DFT results

At the SCAN+rVV10 level, Al2BPAs2 (P3m1, #156) shows a harmonic mean of the directional hole effective masses of 0.271 mₑ. According to r²SCAN, beryllium peroxide (Pa-3, #205) (remark: doubtful) has a harmonic mean of the directional hole effective masses of 1.087 mₑ. According to MS-PBEl, KNaZrCl6 (I-4) (remark: doubtful: it relaxed to a cell whose proportions differ from the given one's by over 8%) has a harmonic mean of the directional hole effective masses of 3.853 mₑ. According to PBEsol, Zn3Hg2Pb2Te7 (R3m, #160) has a harmonic mean of the directional hole effective masses of 0.454 mₑ. At the r²SCAN level, TiPbTeO6 (P312, #149) shows a harmonic mean of the directional hole effective masses of 0.668 mₑ. At the r²SCAN level, ordered Na1.5Rb0.5AgBi (Pm, #6) (remark: doubtful) shows a harmonic mean of the directional hole effective masses of 0.526 mₑ. According to PBEsol, RbSnSb (R3m) (remark: doubtful: the gap is so narrow that the bands may be inverted) has a harmonic mean of the directional hole effective masses of 0.211 mₑ. At the BEEF-vdW level, ordered In0.25Ga0.75BiS (P1, #1) shows a harmonic mean of the directional hole effective masses of 0.238 mₑ and an alloy formation enthalpy from the C2/m parent compounds InBiS and GaBiS of 1.085 meV per atom. According to r²SCAN, Y2ScAlN4 (Pmmm) has a harmonic mean of the directional hole effective masses of 0.350 mₑ. At the GFN1-xTB (tight binding) level, ordered Sn0.1Si0.9 (I-4, #82) shows a harmonic mean of the directional hole effective masses of 0.274 mₑ, a shear modulus (VRH average) of 43.44 GPa, a Hill-averaged Young's modulus of 111.5 GPa, a second-order elastic constant C11 of 135.4 GPa and a second-order elastic constant C12 of 56.48 GPa. At the PBEsol level, CsRbV2N4 (F-43m) (remark: doubtful) shows a harmonic mean of the directional hole effective masses of 0.254 mₑ. According to LDA (VWN), Sr2BaO3 (P-3m1, #164) (remark: doubtful) has a harmonic mean of the directional hole effective masses of 1.191 mₑ. At the LDA level, Sn2Ir3Ti3Li3Si (Imm2, #44) shows a harmonic mean of the directional hole effective masses of 0.832 mₑ and an alloy formation enthalpy from the F-43m parent compounds LiTiIrSn and LiTiIrSi of 3.293 meV per atom. According to HSE06, CaH2CdO2Cl2 (P3m1, #156) (remark: doubtful) has a harmonic mean of the directional hole effective masses of 1.657 mₑ. At the r2SCAN+D3(BJ) level, GaAg2BSe4 (I-4, #82) (remark: doubtful) shows a harmonic mean of the directional hole effective masses of 0.701 mₑ. According to PBEsol, Sn5SrTe6 (C2/m, #12) has a harmonic mean of the directional hole effective masses of 0.094 mₑ, a shear modulus (VRH average) of 25.30 GPa, a Hill-averaged Young's modulus of 63.79 GPa, a ν_VRH of 0.261 and a longitudinal sound velocity vl (polycrystalline) of 3.543 km s⁻¹. According to WC, CaSrNCl (R-3m, #166) (remark: doubtful) has a harmonic mean of the directional hole effective masses of 2.573 mₑ. At the PBEsol level, Cd3AsBr3 (Pm) shows a harmonic mean of the directional hole effective masses of 0.217 mₑ, a shear modulus (VRH average) of 6.04 GPa, a Hill-averaged Young's modulus of 16.01 GPa, a ν_VRH of 0.326 and a longitudinal sound velocity vl (polycrystalline) of 2.257 km s⁻¹. At the LDA level, La3Cs3TeS5 (Cm, #8) (remark: doubtful) shows a harmonic mean of the directional hole effective masses of 1.377 mₑ. According to SCAN+rVV10, In2C3N6 (R32, #155) has a harmonic mean of the directional hole effective masses of 1.626 mₑ. At the LDA level, Pb3CaTe2Br4 (Pm, #6) shows a harmonic mean of the directional hole effective masses of 2.862 mₑ. According to PBEsol, GaIrTiSr (F-43m, #216) has a harmonic mean of the directional hole effective masses of 0.396 mₑ, a shear modulus (VRH average) of 15.31 GPa, a Hill-averaged Young's modulus of 44.01 GPa, a second-order elastic constant C11 of 165.0 GPa and a second-order elastic constant C12 of 94.64 GPa. According to HISS, ordered Ba0.5Sr1.5MgSbAs (Cm, #8) has a harmonic mean of the directional hole effective masses of 0.452 mₑ, a shear modulus (VRH average) of 23.98 GPa, a Hill-averaged Young's modulus of 59.56 GPa, a highest zone-center phonon frequency of the computed cell of 258.9 cm-1, an alloy formation enthalpy from the Cm parent compounds BaSr3Mg2Sb4 and BaSr3Mg2As4 of -2.597 meV per atom and a ν_VRH of 0.242. According to r2SCAN+D3(BJ)-ATM, NaAgCdGeSe4 (I-4) (remark: doubtful) has a harmonic mean of the directional hole effective masses of 0.379 mₑ.